Simulation summary

formula; symmetry; system; functional; result
Pb(SeO3)2; P21/c; -; BSE on r2SCAN; "X-ray linear dichroism (XLD) at the oxygen K edge 4.45 Mb; BSE depth of the lowest-energy O K-edge XAS peak below the CBM 1.1 eV"
CaB4O7; Pmn21; temperature: 300; HSE06; HSE06 lattice thermal conductivity κ_lat in the c direction at 300 K from the phonon Boltzmann equation 10.23 W m⁻¹ K⁻¹
monoclinic La2SiO5; -; -; r2SCAN; largest eigenvalue of κ_lat (r2SCAN, phonon BTE, T = 600 K) 2.14 W m⁻¹ K⁻¹
ordered Ga0.5Al0.5Sb; R3m, No. 160; -; r2SCAN+rVV10; "density 4.89 g/cm^3; energy relative to competing phases 3 meV/atom; atomization energy per atom 3.30 eV per atom"
Al2BiSe4(211) slab; P4/nnc, No. 126; -; r2SCAN+rVV10; surface energy per unit area 0.48 J/m²
VPd3; Pm-3m; -; r2SCAN; "maximum atomic magnetic moment μ_max 1.86 μ_B; magnetisation μ0M 0.00 T; absolute value of the spin polarization at EF 0.00 %; energetic preference for ferromagnetism over the lowest-lying alternative ordering -82 meV per magnetic atom"
AlZnSr2; R3m, No. 160; -; r2SCAN+rVV10; atomic volume 35.2 Å^3/atom
LiYSiO4; P21/c; (11-2) surface; r2SCAN; surface energy per unit area 1.19 J/m²
CdHg2Te3; Imm2, No. 44; -; HSE06+D3; net magnetization 0.00 μ_B/atom
Rb2Te3; Pnma, No. 62; -; AMSET without the carriers' screening of phonons (r2SCAN's bands fitted to HSE06's, with spin-orbit coupling); "AMSET hole drift mobility at T = 600 K 2 cm2/V·s; peak thermoelectric power factor (PF) for holes calculated with AMSET at 600 K 2.9 μW/(cm K²); S (AMSET, p = 10¹⁹ cm⁻³, T = 600 K) 484 uV/K; peak p-type ZT at 600 K with an assumed lattice thermal conductivity 0.16; AMSET hole mobility along the second-best axis at 600 K 2 cm2/V·s; hole POP scattering rate at 600 K (undoped crystal) 474.5 per ps"
Ni24Pt5; I-43m; -; r2SCAN; "density 11.89 g/cm^3; energy relative to competing phases 73 meV/atom; atomization energy per atom 4.82 eV per atom; density of states at the Fermi level 1.20 per eV per atom"
Pb2Mg4Ba; P42/mnm, No. 136; spin polarisation off; r2SCAN; "G 20.2 GPa; Young's modulus 51.4 GPa"